hybrid DFT (HSE06) predicts that the (110) surface of Zn2ZrF8 (C2/m) (thickness t = 11.2 Å) has an avg. NN distance rNN of 1.938 angstrom, a film thickness (nucleus to nucleus) of 10.67 angstrom and a closest atom–atom distance of 1.814 angstrom.